Computed values

formula  space group  case  method  remark  ΔE_f [eV]
trigonal PtSeTe  P3m1, no. 156  neutral Pt antisite on the Te site, relative to the pure elements, supercell of 27 atoms  PBE  doubtful: it includes the strain energy of another functional's geometry  0.81
Cu6ZnGe  P-6m2  neutral Zn-on-Cu antisite (site 2 of 2), 24-atom cell, from the pure elements  PET-OMat-S (machine-learned potential)  -  -0.01
rhombohedral HfNbCN  R3m, no. 160  neutral N antisite on the C site, relative to the pure elements, supercell of 28 atoms  PET-OMat-S (machine-learned potential)  -  -1.23
orthorhombic K₃TaNb₂O₉  Amm2, no. 38  neutral H in an interstitial position, relative to the pure elements, supercell of 30 atoms  SCAN  doubtful: it includes the strain energy of another functional's geometry  0.82
trigonal WMoSTe₃  P3m1, no. 156  neutral S vacancy defect, +2.4% biaxial epitaxial strain on (0001) (ordered-phase indexing), 24-atom simulation cell, elemental phases as reference  rev-vdW-DF2  -  3.62
monoclinic MgSiO₃ (magnesium metasilicate)  C2/m, no. 12  neutral Mg vacancy defect, relative to the pure elements, supercell of 30 atoms  PBEsol  -  7.77
monoclinic Ta₃NbO₁₀  Pm, no. 6  neutral Nb self-interstitial, relative to the pure elements, supercell of 28 atoms  PBEsol  doubtful: it includes the strain energy of another functional's geometry  2.33
monoclinic Ga₂Al₂GeO₈  C2/m, no. 12  neutral Ge self-interstitial, relative to the pure elements, supercell of 26 atoms  PBEsol+D3(BJ)  doubtful: it includes the strain energy of another functional's geometry  4.35
trigonal Zr₂SeTe₃  P3m1, no. 156  neutral Cu in an interstitial position, relative to the pure elements, supercell of 24 atoms  PET-MAD-S 1.6 (machine-learned potential)  doubtful: it includes the strain energy of another functional's geometry  0.35
rock-salt NbC  Fm-3m  neutral C vacancy, 32-atom cell, Nb-rich  r2SCAN  -  -0.98
monoclinic HfW₂NbO₈  P2/m, no. 10  neutral O vacancy defect (next to 2 Nb and 1 W), relative to the pure elements, supercell of 24 atoms  PBEsol  -  5.80
tetragonal CeO₂ (ceria)  I4₁/amd, no. 141  neutral F in an interstitial position, 30-atom cell, Ce-rich growth conditions  LDA  -  -1.21
Ba2ZrTiO6  Cm  neutral Li interstitial, 30-atom cell, from the pure elements  r2SCAN+rVV10  -  1.16
BaSr4  R-3m  neutral Sr vacancy (next to 3 Ba and 9 Sr), 35-atom cell, Sr-rich  optB88-vdW  doubtful: it includes the strain energy of another functional's geometry  1.72
CuAl5  P-3m1  neutral Cu vacancy, 48-atom cell, Al-rich  LDA  doubtful: it includes the strain energy of another functional's geometry  0.58
trigonal GaAl₂PAs₂  P3m1, no. 156  neutral Cu in an interstitial position, relative to the pure elements, supercell of 24 atoms  r2SCAN  doubtful: it includes the strain energy of another functional's geometry  2.16